rVV10 run on trigonal Al6Ga10PS2Se13 in P3m1, #156, middle pair (remark: doubtful: the reference from which the result counts may be unsound) finished: energy change ΔE on forming the pair from isolated defects = -0.430 eV